Q: What does HSE06 give for a dangling bond on a Si atom bound to one other Si and two O atoms in the vicinity of the SiO₂ interface on (110) Si₀.₇₅Ge₀.₂₅ pseudomorphic to Si (1.4 Å into the amorphous SiO2 from interface 1, total charge 0, reaction: Si• + H2O → Si-OH + H) (remark: one path at one site in one model; the released atom ends up bonded, not free; an end point may not be fully relaxed; more than one step, with one saddle converged; not checked against measurements)?
A: The energy of the transition state relative to the neutral dangling bond alone and H2O in the gas is 0.39 eV.

Task: estimate the r²SCAN result for a Si dangling bond (backed by three Si, a centre of the Pb family) near the interface of (110) silicon with a SiO₂ overlayer (0.9 Å into the Si from interface 1, total charge 0, reaction: Si• + H2O → Si-OH + H) (remark: one path at one site in one model; the bonds that change differ from those named; the released atom ends up bonded, not free; not checked against measurements).
Answer: energy of the transition state relative to the neutral dangling bond alone and H2O in the gas 0.68 eV and energy of the final state relative to the neutral dangling bond alone and H2O in the gas -0.29 eV

Task: estimate the LC-ωPBE result for a Si dangling bond (back-bonded to two Ge and one O) near the HfO₂/SiO₂/Si₀.₇₅Ge₀.₂₅(001) interface with Si₀.₇₅Ge₀.₂₅ strained to Si (0.4 Å into the Si0.75Ge0.25 from interface 4, the lower (001) face of Si0.75Ge0.25 against SiO2, total charge 0, reaction: Si• + H2O → Si-OH + H) (remark: one path at one site in one model; the released atom ends up bonded, not free; more than one step, with one saddle converged; not checked against measurements).
Answer: energy of the transition state relative to the neutral dangling bond alone and H2O in the gas 0.71 eV

Task: estimate the HSE06 result for the •Si≡Si3 defect near the HfSiO₄/Si(001) interface (0.6 Å into the Si from interface 1, the upper (001) face of Si against HfSiO4, total charge 0, reaction: Si• + H2O → Si-OH + H) (remark: one path at one site in one model; the released atom ends up bonded, not free; an end point may not be fully relaxed; more than one step, with one saddle converged; not checked against measurements).
Answer: energy of the transition state relative to the neutral dangling bond alone and H2O in the gas 0.79 eV

Q: What does LC-ωPBE give for a Si DB backed by three C atoms near the 4H-SiC(0001)/Al₂O₃ interface (0.8 Å into the 4H-SiC from interface 1, the Si face, (0001), of 4H-SiC against Al2O3, total charge 0, reaction: Si• + H2O → Si-OH + H) (remark: one path at one site in one model; an end point may not be fully relaxed; more than one step, with one saddle converged; not checked against measurements)?
A: The energy of the transition state relative to the neutral dangling bond alone and H2O in the gas is 0.70 eV.

Task: estimate the r²SCAN result for a Si dangling bond (backed by two N and one O) near the interface of Si4O5N2 on Si(001) (1.9 Å into the amorphous Si4O5N2 from interface 1, total charge 0, reaction: Si• + H2O → Si-OH + H) (remark: one path at one site in one model; an end point may not be fully relaxed; more than one step, with one saddle converged; not checked against measurements).
Answer: energy of the transition state relative to the neutral dangling bond alone and H2O in the gas 0.12 eV

Task: estimate the r2SCAN+rVV10 result for an As_2O≡Ga• centre near the interface of Al₂O₃ on cation-terminated In₀.₅Ga₀.₅As(001) (0.5 Å into the In0.5Ga0.5As from interface 1, the upper cation-terminated (001) face of In0.5Ga0.5As against Al2O3, total charge 0, reaction: Ga• + H2O → Ga-OH + H) (remark: one path at one site in one model; the released atom ends up bonded, not free; not checked against measurements).
Answer: energy of the transition state relative to the neutral dangling bond alone and H2O in the gas 0.21 eV

Q: What does RPBE give for the •Si≡Si3 defect near the HfO₂/Si(001) interface (0.7 Å into the Si from interface 2, the lower (001) face of Si against HfO2, total charge 0, reaction: Si• + H2O → Si-OH + H) (remark: one path at one site in one model; the released atom ends up bonded, not free; an end point may not be fully relaxed; more than one step, with one saddle converged; not checked against measurements)?
A: The energy of the transition state relative to the neutral dangling bond alone and H2O in the gas is 0.13 eV.

Task: estimate the LC-ωPBE result for a N3≡Ga• dangling bond near the Si₃N₄/Al₀.₂₅Ga₀.₇₅N polar-face interfaces (0.6 Å into the Al0.25Ga0.75N from interface 1, the metal face, (0001), of Al0.25Ga0.75N against Si3N4, total charge 0, reaction: Ga• + H2O → Ga-OH + H) (remark: one path at one site in one model; the bonds that change differ from those named; a higher saddle may be missing; not checked against measurements).
Answer: energy of the transition state relative to the neutral dangling bond alone and H2O in the gas 0.73 eV

Q: What does r2SCAN+rVV10 give for a Si dangling bond (backed by two O and one Ge) near the interface of SiO2 on Ge(001) (1.1 Å into the amorphous SiO2 from interface 2, total charge 0, reaction: Si• + H2O → Si-OH + H) (remark: one path at one site in one model; the released atom ends up bonded, not free; more than one step, with one saddle converged; not checked against measurements)?
A: The energy of the transition state relative to the neutral dangling bond alone and H2O in the gas is -0.14 eV.

Task: estimate the RPBE result for the •Si≡Si3 defect near the Al₂O₃/Si(001) interface (0.5 Å into the Si from interface 2, the lower (001) face of Si against Al2O3, total charge 0, reaction: Si• + H2O → Si-OH + H) (remark: one path at one site in one model; the released atom ends up bonded, not free; not checked against measurements).
Answer: energy of the transition state relative to the neutral dangling bond alone and H2O in the gas 1.15 eV

Q: What does HSE06 give for near-interface trivalent silicon (two N back bonds, one O back bond), Si₂N₂O on Si(001) (3.4 Å into the amorphous Si2N2O from interface 2, total charge 0, reaction: Si• + H2O → Si-OH + H) (remark: one path at one site in one model; the bonds that change differ from those named; the released atom ends up bonded, not free; not checked against measurements)?
A: The energy of the transition state relative to the neutral dangling bond alone and H2O in the gas is 1.56 eV.

Task: estimate the r²SCAN result for the •Si≡O3 defect near the interface of SiO₂ on Si-strained Si₀.₅Ge₀.₅(001) (3.6 Å into the amorphous SiO2 from interface 2, total charge 0, reaction: Si• + H2O → Si-OH + H) (remark: one path at one site in one model; an end point may not be fully relaxed; not checked against measurements).
Answer: energy of the transition state relative to the neutral dangling bond alone and H2O in the gas 0.12 eV and energy of the final state relative to the neutral dangling bond alone and H2O in the gas -0.66 eV

Task: estimate the HSE06 result for a Si dangling bond (backed by three O) near the interface of SiO2 on the polar faces of 4H-SiC (4.6 Å into the amorphous SiO2 from interface 1, the Si face, (0001), of 4H-SiC against SiO2, total charge 0, reaction: Si• + H2O → Si-OH + H) (remark: one path at one site in one model; a higher saddle may be missing; not checked against measurements).
Answer: energy of the transition state relative to the neutral dangling bond alone and H2O in the gas 0.59 eV

Q: What does r²SCAN give for a N3≡Ga• dangling bond near the Si₃N₄/GaN polar-face interfaces (0.6 Å into the GaN from interface 1, the Ga face, (0001), of GaN against Si3N4, total charge 0, reaction: Ga• + H2O → Ga-OH + H) (remark: one path at one site in one model; the bonds that change differ from those named; the released atom ends up bonded, not free; not checked against measurements)?
A: The energy of the transition state relative to the neutral dangling bond alone and H2O in the gas is 0.63 eV.